[HSE06] tetragonal GdCuOSe (space group P4/nmm), (100) surface, 3.9 Å thick layer: electron affinity = 2.75 eV